| Compound | Case | Theory | Remark | Result |
|---|---|---|---|---|
| MeNH2 adsorbed on bare W(110) | non-dissociative adsorption, θ = 0.88 nm⁻² | vdW-DF2 | the same calculation in r2SCAN+rVV10 missed its lab check | adsorption energy (negative if bound) -1.07 eV |
| CF2 on the 2×1 Si(100) surface, each dimer half OH- and half H-terminated, with the OH ends all on one side of the row | non-dissociative adsorption, θ = 0.85 nm⁻² | r2SCAN+rVV10 | not checked against measurements; at best metastable, as a reacted form is lower in r2SCAN+rVV10 | adsorption energy (negative if bound) -0.45 eV |
| CH2 adsorption complex on clean Ir(111) | non-dissociative adsorption, θ = 0.98 nm⁻² | rev-vdW-DF2 | the same calculation in r2SCAN+rVV10 missed its lab check; at best metastable, as a reacted form is lower in r2SCAN+rVV10 | adsorption energy (negative if bound) -4.40 eV |
| BuNH2 adsorbed on amorphous Si2N2O with 1.7 NH2, 3.4 OH and 3.4 NH per nm² | non-dissociative adsorption, θ = 0.85 nm⁻² | rev-vdW-DF2//r2SCAN+rVV10 | not checked against measurements; one small patch, and a learned potential made the glass; the surface is metastable, as it has a lower form | adsorption energy (negative if bound) -0.94 eV |
| SiCl4 on Co(0001) | - | r2SCAN+rVV10//rev-vdW-DF2 | the same calculation in rev-vdW-DF2 missed its lab check | adsorption energy E_ads (negative = bound) -0.54 eV; formation energy relative to HCl(g), SiH4(g) and H2(g) -3.87 eV |
| SiMe(OMe)3 adsorbed on α-cristobalite SiO2(101) with 4.9 single silanols per nm² | non-dissociative adsorption, θ = 0.61 nm⁻² | ωB97M-V//r2SCAN+rVV10 | the same calculation in r2SCAN+rVV10 missed its lab check | adsorption energy (negative if bound) -1.10 eV |
| HNMe2 adsorbed on bare Ge(100), with buckled dimers (p(2×2)) | coverage 0.78 per nm², intact | RPA@PBEsol//r2SCAN+rVV10 | this method missed its lab check | adsorption energy (negative if bound) -1.48 eV |
| NH3 adsorbed on bare monoclinic HfO2(-111) | coverage 0.76 per nm², intact | r2SCAN+rVV10 | - | adsorption energy (negative if bound) -1.43 eV |